Calculated properties

MACE-MPA-0 (machine-learned potential) predicts that TaPd (P4/nmm) has a volume of 16.5 A^3/atom.
r2SCAN gives Li<sub>6</sub>Ac<sub>2</sub>As<sub>3</sub>P (Cm) a volume of 20.2 A^3/atom.